DFT results

Within r2SCAN+rVV10, PuTm2Rb3S6 (space group No. 12) is found to have a volume per atom of 26.8 Å³ per atom.
Mg3Ca2Sr2 (space group No. 65) was studied in DFT (r2SCAN), where its imaginary part of the interband dielectric function at 0.5 eV equals 60, its imaginary part of the interband dielectric function at 0.75 eV equals 25, its imaginary part of the interband dielectric function at 1 eV equals 20, its imaginary part of the interband dielectric function at 1.25 eV equals 12, its imaginary part of the interband dielectric function at 1.5 eV equals 7.3 and its imaginary part of the interband dielectric function at 2 eV equals 8.2.